First-principles data

* SrCuIn3 (I4mm), on the lattice of LaCuIn3: r2SCAN+SOC density of states within about 0.2 eV of the Fermi level 0.339 states/eV per atom
* SnPb3SeTe3 (P4/mmm), +2% (001) biaxial strain: GFN1-xTB (tight binding) lowest optical phonon at the zone centre (negative if imaginary) -103.7 cm⁻¹
* BaKSb (P4/nmm): AM05 energy of formation -0.74 eV per atom
* AlGaCu2Te4 (I-4): r2SCAN (remark: doubtful) mean electronic relative permittivity 10.04, mean lattice thermal conductivity at 300 K 11.26 W/(m K), lattice thermal conductivity across the c axis at 300 K 11.15 W/(m K), lattice thermal conductivity along the c axis at 300 K 11.47 W/(m K), mean lattice thermal conductivity at 300 K with a single isotope of each element 11.51 W/(m K), long-wavelength refractive index (mean over directions) 3.169
* Hf2MnRh (P4/mmm): PET-OMAD-S (machine-learned potential) (remark: without LO-TO splitting) top optical phonon 240 cm⁻¹
* Sc3Co6CdIn2 (C2/m): r2SCAN density of states within about 0.4 eV of the Fermi level 0.653 states/eV per atom, highest zone-centre vibration of the computed cell 265.7 cm⁻¹, energy of mixing from ScCo2In and ScCo2Cd in the P4/mmm structure 18.25 meV/atom
* silicon(IV) oxide (I-42d), uniaxial strain ∥ [110]: +1%: PBEsol lowest optical phonon at the zone centre (negative if imaginary) 124.6 cm⁻¹, mean electronic relative permittivity 2.226, long-wavelength refractive index (mean over directions) 1.492 [experiment: unstrained SiO2 (amorphous): electronic permittivity = 2.25, refractive index = 1.46 (glass)]
* Al2AgCuTa2 (C2/m): PBEsol density of states within about 0.4 eV of the Fermi level 0.571 states/eV per atom, highest zone-centre vibration of the computed cell 491.8 cm⁻¹, energy of mixing from TaCuAl and TaAgAl in the Imma structure 8.116 meV/atom